First-principles data

DFT-r2SCAN run on CoIn₆ (P4/mmm, no. 123), -1% strain applied along the [100] axis finished: density of states within about 0.2 eV of the Fermi level = 0.623 states/eV per atom, energy relative to the unstrained cell = 0.639 meV/atom, uniaxial stress, positive in tension = -0.729 GPa